BiIn2Te4(1 2 1) surface (I4/m); r2SCAN+rVV10; IP 4.6 eV
CdTeO3(1 0 0) surface (Pbca); r2SCAN+rVV10; IP 6.5 eV
CoAlO3 (R3c), (11-20) surface, no spin; r2SCAN; IP 6.2 eV
AuScS2(1 0 0) surface (Pnma); r2SCAN; IP 6.4 eV
HfSn3O8(2 0 -1) surface (P2/m); r2SCAN; IP 7.8 eV
AlGe2As(1 0 0) surface (I-42d); r2SCAN; IP 4.8 eV
CaIn2S4 (Cccm), (011) surface; r2SCAN; IP 6.5 eV
KPbBi(0 0 1) surface (Pnma); r2SCAN+rVV10; IP 3.0 eV
Co4Al2O9(01-12) surface (P-3c1), no spin; r2SCAN; IP 5.7 eV
Tl2Sn2S3(1 1 0) surface (C2/c); r2SCAN+rVV10; IP 4.6 eV
C2HN3(0001) surface (P63/mcm); r2SCAN+rVV10; IP 6.4 eV
Hf5Zr7N16 (Amm2), (100) surface; r2SCAN; IP 5.3 eV
SrZnBiH(1 0 2) surface (P4/nmm); r2SCAN; IP 3.4 eV
α-PbF2(0 0 1) surface (Pnma); r2SCAN+rVV10; IP 6.5 eV
Fe2F9(10-10) surface (R32); r2SCAN+U; IP 10.3 eV
Th2Ge2NbN7(1 0 0) surface (P-421m); r2SCAN; IP 5.1 eV
Tl2GaAlTe4 (I-42m), (110) surface; r2SCAN+rVV10; IP 4.6 eV
RuP4(1 1 2) surface (P41212); r2SCAN; IP 5.2 eV
Mg4Te3S (P3m1), (11-20) surface; r2SCAN+rVV10; IP 6.0 eV
Ga2SeS (P2/m), (001) surface; r2SCAN+rVV10; IP 6.0 eV
GeO2(1 1 1) surface (Pa-3); r2SCAN; IP 8.0 eV
TlInGaI3(0 1 3) surface (P21/m); r2SCAN+rVV10; IP 5.3 eV
Y2Mo4O15(1 0 0) surface (P21/c); r2SCAN; IP 8.4 eV
CuBe2BS4(0 1 0) surface (Pmn21); r2SCAN; IP 5.9 eV